DFT results

formula & symmetry & system & functional & remark & result \\
\hline
monoclinic Ba₂Si₃O₈ & P2₁ & N_O, Wyckoff position 2a (0.5, 0.36, 0.71) & r2SCAN with HSE06 band edges & - & unpaired electrons (charge +1) 0.00; unpaired electrons (charge 0) 1; unpaired electrons (charge -1) 0.00 \\
rhombohedral MgGa₂Se₂S₂ & R-3m & V_S & r2SCAN+rVV10 with HSE06 band edges & further charges may be stable & unpaired electrons (charge +2) 0.00; unpaired electrons (charge +1) 1; unpaired electrons (charge 0) 0.00 \\
hexagonal ordered W₀.₈₇₅Mo₀.₁₂₅Se₂ & P-6m2 & F_Se, 6n site at (0.5, 0.5, 0.37) & r2SCAN+rVV10 with HSE06 band edges & - & unpaired electrons (charge +1) 0.00; unpaired electrons (charge 0) 1; unpaired electrons (charge -1) 0.00 \\
monoclinic ErMoO₄F & P2₁/c & O_F & r2SCAN with HSE06 band edges & - & unpaired electrons (charge +3) 0.00; unpaired electrons (charge +2) 1; unpaired electrons (charge +1) 0.00; unpaired electrons (charge 0) 1; unpaired electrons (charge -1) 0.00 \\
orthorhombic SrZrF₆ & Cmme & La_Sr & r2SCAN with HSE06 band edges & further charges may be stable & unpaired electrons (charge +1) 0.00; unpaired electrons (charge 0) 1 \\
triclinic Sn(IO₃)₄ & P-1 & Oᵢ & r2SCAN+rVV10 with HSE06 band edges & - & unpaired electrons (charge +3) 1; unpaired electrons (charge +2) 0.00; unpaired electrons (charge +1) 1; unpaired electrons (charge 0) 0.00; unpaired electrons (charge -2) 0.00 \\
BaSi4O9 & P-6c2 & La on Ba's site & r2SCAN with HSE06 band edges & - & unpaired electrons (charge +1) 0.00; unpaired electrons (charge 0) 1 \\
alpha-CaSiN₂ & - & Siᵢ & r2SCAN with HSE06 band edges & - & unpaired electrons (charge -4) 0.00 \\
tetragonal CuInSiS₄ & I-4 & Ni_Cu & r2SCAN with HSE06 band edges & - & unpaired electrons (charge +1) 2; unpaired electrons (charge 0) 1; unpaired electrons (charge -1) 0.00 \\
m-ZrO₂ & - & Ruᵢ & r2SCAN with HSE06 band edges & further charges may be stable & unpaired electrons (charge +4) 2; unpaired electrons (charge +3) 1; unpaired electrons (charge +2) 0.00; unpaired electrons (charge +1) 1; unpaired electrons (charge 0) 0.00; unpaired electrons (charge -2) 0.00 \\
monoclinic Ba₅SnTe₆ & C2/m & Sn_Te, atomic position 4i: 0.26, 0, 0.74 & r2SCAN+rVV10 with HSE06 band edges & further charges may be stable & unpaired electrons (charge +4) 0.00; unpaired electrons (charge +2) 0.00; unpaired electrons (charge 0) 2; unpaired electrons (charge -1) 1; unpaired electrons (charge -2) 0.00 \\
Ba2DySbO6 & Fm-3m & W on Sb's site & r2SCAN with HSE06 band edges & further charges may be stable & unpaired electrons (charge +1) 0.00; unpaired electrons (charge 0) 1; unpaired electrons (charge -1) 2 \\
SrCa3Hf4O12 & Pm & F on O's site, site 1b at 0.09 0.5 0.49 & r2SCAN with HSE06 band edges & - & unpaired electrons (charge +1) 0.00; unpaired electrons (charge 0) 1; unpaired electrons (charge -1) 0.00 \\
monoclinic RbTaO₃ & C2/m & V_O, atomic position 4i: 0.12, 0, 0.45 & r2SCAN with HSE06 band edges & - & unpaired electrons (charge +2) 0.00; unpaired electrons (charge +1) 1; unpaired electrons (charge 0) 0.00 \\
trigonal ordered Ge₀.₇₅Si₀.₂₅O₂ & P3₂21 & Siᵢ & r2SCAN with HSE06 band edges & further charges may be stable & unpaired electrons (charge +4) 0.00; unpaired electrons (charge +3) 1; unpaired electrons (charge +2) 0.00; unpaired electrons (charge 0) 0.00 \\
AgScP2Se6 & P-31c & Br on Se's site & r2SCAN+rVV10 with HSE06 band edges & - & unpaired electrons (charge +1) 0.00; unpaired electrons (charge 0) 1; unpaired electrons (charge -1) 0.00 \\